Computed values

Calculations on orthorhombic La2Rh6GeB in Pmmn, #59 with r²SCAN yield a mean Bader charge (La) of 1.56 e, a mean Bader charge (Rh) of -0.55 e, a mean Bader charge (Ge) of 0.10 e and a mean Bader charge (B) of 0.06 e.

With r2SCAN+rVV10, we obtain for tetragonal Ba2ZrS4 in I4/mmm, #139 a mean Bader charge (Ba) of 1.53 e, a mean Bader charge (Zr) of 2.20 e and a mean Bader charge (S) of -1.31 e.

With r2SCAN+rVV10, we obtain for triclinic C2H5CdN3O5S in P-1, #2 a mean Bader charge (Cd) of 1.41 e, a mean Bader charge (C) of 1.10 e, a mean Bader charge (O) of -1.38 e, a mean Bader charge (N) of -0.99 e, a mean Bader charge (H) of 0.44 e and a mean Bader charge (S) of 4.07 e.

Calculations on Lu2RuRh in Fm-3m with r²SCAN yield a mean Bader charge (Lu) of 1.48 e, a mean Bader charge (Ru) of -1.45 e and a mean Bader charge (Rh) of -1.52 e.

Calculations on tetragonal Rh4Zn2SnSi in P4/mmm, #123 with r²SCAN yield a mean Bader charge (Rh) of -0.64 e, a mean Bader charge (Zn) of 0.53 e, a mean Bader charge (Sn) of 0.73 e and a mean Bader charge (Si) of 0.76 e.

With r²SCAN, we obtain for orthorhombic MgMn3Rh4 in Pmmm, #47 a mean Bader charge (Mg) of 1.59 e, a mean Bader charge (Mn) of 0.80 e and a mean Bader charge (Rh) of -1.00 e.

Calculations on cubic Pd3BBi in Pm-3m, #221 with r²SCAN yield a mean Bader charge (Pd) of -0.21 e, a mean Bader charge (B) of 0.03 e and a mean Bader charge (Bi) of 0.61 e.

With r²SCAN, we obtain for monoclinic TlGdP4O12 in C2/c, #15 a mean Bader charge (Tl) of 0.87 e, a mean Bader charge (Gd) of 2.37 e, a mean Bader charge (P) of 3.88 e and a mean Bader charge (O) of -1.56 e.

With r2SCAN+U, we obtain for triclinic Li3Cu2HP4O14 in P-1, #2 a mean Bader charge (Li) of 0.92 e, a mean Bader charge (Cu) of 1.31 e, a mean Bader charge (H) of 0.67 e, a mean Bader charge (P) of 3.86 e and a mean Bader charge (O) of -1.54 e.

Calculations on RhPt2Ge4 in C2/m with r²SCAN yield a mean Bader charge (Rh) of -0.47 e, a mean Bader charge (Pt) of -0.77 e and a mean Bader charge (Ge) of 0.50 e.

With r²SCAN, we obtain for orthorhombic VIrP in Pnma, #62 a mean Bader charge (V) of 1.22 e, a mean Bader charge (Ir) of -0.75 e and a mean Bader charge (P) of -0.47 e.

Calculations on monoclinic C14H19NO2 in P21, #4 with r2SCAN+rVV10 yield a mean Bader charge (C) of 0.22 e, a mean Bader charge (H) of 0.04 e, a mean Bader charge (O) of -1.22 e and a mean Bader charge (N) of -1.26 e.

With r²SCAN, we obtain for monoclinic Sc4PdGa in Cm, #8 a mean Bader charge (Sc) of 1.04 e, a mean Bader charge (Pd) of -2.34 e and a mean Bader charge (Ga) of -1.84 e.

Calculations on orthorhombic ScHfCo2Al4 in Amm2, #38 with r²SCAN yield a mean Bader charge (Sc) of 1.53 e, a mean Bader charge (Hf) of 1.41 e, a mean Bader charge (Co) of -3.51 e and a mean Bader charge (Al) of 1.02 e.

Calculations on tetragonal Y2TiRh4As3 in P-4m2, #115 with r²SCAN yield a mean Bader charge (Y) of 1.76 e, a mean Bader charge (Ti) of 1.37 e, a mean Bader charge (Rh) of -0.81 e and a mean Bader charge (As) of -0.55 e.

With r²SCAN, we obtain for orthorhombic FePt2 in Immm, #71 a mean Bader charge (Fe) of 0.90 e and a mean Bader charge (Pt) of -0.45 e.